We ran PBEsol on Mg-substituted Pbca HfO2 (antipolar orthorhombic), Mg/(all cations) = 3.12%, compensating O vacancy site fraction = 1.56% (lattice-matched to the polar phase's (111) plane under +3% biaxial strain, own minimum-energy orientation, cation disorder from a single Hf31MgO63 SQS) (remark: not checked against measurements) and found that its smallest pseudocubic lattice constant is 5.074 angstrom, its middle pseudocubic lattice parameter is 5.106 angstrom and its longest pseudocubic lattice constant is 5.288 angstrom.
When a gain peak (mostly the rock of CH3 bonded to N; the 2nd highest in wavenumber of 3 such) in the infrared difference spectrum (after less before, reacting groups only, field normal to the surface, 20 cm-1 line width) of the step Hf(NEtMe)4 → Hf(NEtMe)3* + NEtMe* on bare α-quartz SiO2(0001), closed by siloxane bridges (1.4 nm² cell) is calculated with r2SCAN+rVV10 (remark: not checked against measurements; the product may have lower forms), the increase in I_IR per cell, reported as one line of the same peak amplitude is 4.9 km/mol.